Simulation summary

Al10ZnO16 [#160], substitutional Ni on the Zn site
functional: HSE06
remark: further charges may be stable
(+/0) donor level above the valence band: 1.30 eV
(+/0) donor level below the conduction band: 5.11 eV
(0/-) acceptor level above the valence band: 5.19 eV
(0/-) acceptor level below the conduction band: 1.22 eV

vanadium dioxide(B) [#12], (100) facet, O-terminated, with V and 2 O beneath
functional: r2SCAN
Δz of surface O (positive away from the slab center): -0.04 Å